First-principles data

Calculations on AgAuIn2Se4 [I-42m, No. 121] with r2SCAN+rVV10 yield a solar absorptance at zero transmittance of 73 %, a light transmittance τv of a 10 nm layer of 61 %, a hyperbolic window width of 0.00 eV and a mean imaginary part of the interband dielectric function from 800 to 2500 nm of 3.6.

Calculations on SrGaAs [Pnma, No. 62] with r2SCAN+rVV10 yield a solar absorptance at zero transmittance of 59 %, a light transmittance τv of a 10 nm layer of 28 %, a hyperbolic window width of 0.00 eV and a mean imaginary part of the interband dielectric function from 800 to 2500 nm of 8.6.

With DFT (r2SCAN), we obtain for LaAg5Se4 [Immm, No. 71] a solar absorptance at zero transmittance of 71 %, a light transmittance τv of a 10 nm layer of 58 %, a hyperbolic window width of 0.00 eV and a mean imaginary part of the interband dielectric function from 800 to 2500 nm of 2.6.

With DFT (r2SCAN), we obtain for La3YGe2C [Immm, No. 71] a solar absorptance at zero transmittance of 55 %, a light transmittance τv of a 10 nm layer of 34 %, a hyperbolic window width of 0.00 eV and a mean imaginary part of the interband dielectric function from 800 to 2500 nm of 20.

Calculations on La2YScP4 [P2/m] with DFT (r2SCAN) yield a solar absorptance at zero transmittance of 63 %, a light transmittance τv of a 10 nm layer of 42 %, a hyperbolic window width of 0.00 eV and a mean imaginary part of the interband dielectric function from 800 to 2500 nm of 9.0.

With DFT (r2SCAN), we obtain for Sr3Cu2As4 [C2/m, No. 12] a solar absorptance at zero transmittance of 57 %, a light transmittance τv of a 10 nm layer of 32 %, a hyperbolic window width of 0.00 eV and a mean imaginary part of the interband dielectric function from 800 to 2500 nm of 16.

Calculations on Ta2S8I [I422] with r2SCAN+rVV10 yield a solar absorptance at zero transmittance of 68 %, a light transmittance τv of a 10 nm layer of 53 %, a hyperbolic window width of 0.83 eV and a mean imaginary part of the interband dielectric function from 800 to 2500 nm of 1.8.

With DFT (r2SCAN), we obtain for Na2Au3TlAs2 [R-3m, No. 166] a solar absorptance at zero transmittance of 54 %, a light transmittance τv of a 10 nm layer of 30 %, a hyperbolic window width of 0.00 eV and a mean imaginary part of the interband dielectric function from 800 to 2500 nm of 12.

Calculations on RuTaO4 [I41md] with DFT (r2SCAN) yield a solar absorptance at zero transmittance of 74 %, a light transmittance τv of a 10 nm layer of 67 %, a hyperbolic window width of 0.00 eV and a mean imaginary part of the interband dielectric function from 800 to 2500 nm of 6.9.

With DFT (r2SCAN), we obtain for La4Ga2C [I4/mmm, No. 139] a solar absorptance at zero transmittance of 45 %, a light transmittance τv of a 10 nm layer of 22 %, a hyperbolic window width of 0.00 eV and a mean imaginary part of the interband dielectric function from 800 to 2500 nm of 27.

Calculations on NbVSe4 [P-6m2] with r2SCAN+rVV10 yield a solar absorptance at zero transmittance of 64 %, a light transmittance τv of a 10 nm layer of 43 %, a hyperbolic window width of 0.00 eV and a mean imaginary part of the interband dielectric function from 800 to 2500 nm of 5.0.

Calculations on Th4Ge3N2 [C2/m, No. 12] with DFT (r2SCAN) yield a solar absorptance at zero transmittance of 56 %, a light transmittance τv of a 10 nm layer of 34 %, a hyperbolic window width of 0.00 eV and a mean imaginary part of the interband dielectric function from 800 to 2500 nm of 18.

With DFT (r2SCAN), we obtain for Ba3CaTe2O9 [P-3m1, No. 164] a solar absorptance at zero transmittance of 78 %, a light transmittance τv of a 10 nm layer of 91 %, a hyperbolic window width of 0.00 eV and a mean imaginary part of the interband dielectric function from 800 to 2500 nm of 6.7.

With DFT (r2SCAN), we obtain for ZrNiAs [P6_3/mmc, No. 194] a solar absorptance at zero transmittance of 48 %, a light transmittance τv of a 10 nm layer of 23 %, a hyperbolic window width of 0.00 eV and a mean imaginary part of the interband dielectric function from 800 to 2500 nm of 37.

With DFT (r2SCAN), we obtain for half-Heusler HfIrAs a solar absorptance at zero transmittance of 60 %, a light transmittance τv of a 10 nm layer of 33 % and a mean imaginary part of the interband dielectric function from 800 to 2500 nm of 4.4.

With DFT (r2SCAN), we obtain for SrPdP [P2_13, No. 198] a solar absorptance at zero transmittance of 55 %, a light transmittance τv of a 10 nm layer of 36 % and a mean imaginary part of the interband dielectric function from 800 to 2500 nm of 26.

Calculations on MgIn2Sn6 [C2/m] with DFT (r2SCAN) yield a solar absorptance at zero transmittance of 49 %, a light transmittance τv of a 10 nm layer of 20 %, a hyperbolic window width of 0.00 eV and a mean imaginary part of the interband dielectric function from 800 to 2500 nm of 17.

Calculations on Ca2AuP [Amm2, No. 38] with DFT (r2SCAN) yield a solar absorptance at zero transmittance of 63 %, a light transmittance τv of a 10 nm layer of 32 %, a hyperbolic window width of 0.00 eV and a mean imaginary part of the interband dielectric function from 800 to 2500 nm of 7.6.

Calculations on Ru2I5Br [Amm2, No. 38] with r2SCAN+rVV10 yield a solar absorptance at zero transmittance of 69 %, a light transmittance τv of a 10 nm layer of 45 %, a hyperbolic window width of 0.00 eV and a mean imaginary part of the interband dielectric function from 800 to 2500 nm of 2.4.

Calculations on BaAgBi [P-6m2, No. 187] with r2SCAN+rVV10 yield a solar absorptance at zero transmittance of 58 %, a light transmittance τv of a 10 nm layer of 28 %, a hyperbolic window width of 0.00 eV and a mean imaginary part of the interband dielectric function from 800 to 2500 nm of 5.9.

With DFT (r2SCAN), we obtain for Tl4CaCdO8 [R3m, No. 160] a solar absorptance at zero transmittance of 81 %, a light transmittance τv of a 10 nm layer of 70 %, a hyperbolic window width of 0.00 eV and a mean imaginary part of the interband dielectric function from 800 to 2500 nm of 1.4.

Calculations on Ba2AgSb [Amm2] with r2SCAN+rVV10 yield a solar absorptance at zero transmittance of 62 %, a light transmittance τv of a 10 nm layer of 45 %, a hyperbolic window width of 0.00 eV and a mean imaginary part of the interband dielectric function from 800 to 2500 nm of 10.

Calculations on InGaO2 [R-3m, No. 166] with DFT (r2SCAN) yield a solar absorptance at zero transmittance of 64 %, a light transmittance τv of a 10 nm layer of 32 %, a hyperbolic window width of 0.00 eV and a mean imaginary part of the interband dielectric function from 800 to 2500 nm of 7.4.

Calculations on K3Tl2PaSe6 [C2/m, No. 12] with r2SCAN+rVV10 yield a solar absorptance at zero transmittance of 73 %, a light transmittance τv of a 10 nm layer of 62 %, a hyperbolic window width of 0.60 eV and a mean imaginary part of the interband dielectric function from 800 to 2500 nm of 2.1.